First-principles data

p(2×2)-reconstructed Si(100) slab (initially adsorbate-free, tilted dimers) with HF added at an areal density of 1.7 nm⁻², recoil ejection of F from the surface, kick along the outward normal to the F atom, which has 1 F-Si bond to the surface and is outermost, 1.18 nm² cell at 0 K by r2SCAN molecular dynamics (remark: this method missed its lab check on differences between elements' cohesive energies; from the kinematics of one elastic head-on hit from behind, so not a sputtering threshold) => He ion energy at which the maximum energy transfer equals the threshold recoil energy 11.7 eV, Ne ion energy at which the maximum energy transfer equals the threshold recoil energy 6.72 eV, Ar ion energy at which the maximum energy transfer equals the threshold recoil energy 7.68 eV, Kr ion energy at which the maximum energy transfer equals the threshold recoil energy 11.1 eV, Xe ion energy at which the maximum energy transfer equals the threshold recoil energy 15.2 eV, minimum incident electron energy to transfer the threshold recoil energy 55.1 keV